α-GaN, hydrogen-lithium pair (Hᵢ–Li_{Ga}), charge +1, spin 1, about Cs symmetry, nucleus: Ga with 4 N at 1.91 to 1.96 Å, 3.84 Å from the atom with the most spin, mean of 2 alike; DD-PBE0 on HSE06 geometries; quadrupole coupling eQVzz/h of ⁶⁹Ga -13.3 MHz; net spin on the atom (in its Voronoi cell) 0.000 electrons
beta-Ga₂O₃, antimony atom occupying a gallium lattice site, charge +1, spin 1/2, on the Ga site with 6 O at a mean 2.00 Å, about Cs symmetry, nucleus: Ga with 4 O at 1.82 to 1.89 Å, 3.51 Å from the atom with the most spin, mean of 3 alike; r2SCAN on HSE06 geometries (remark: this charge is never the stable one); quadrupole coupling eQVzz/h of ⁶⁹Ga 20.6 MHz; net spin on the atom (in its Voronoi cell) 0.004 electrons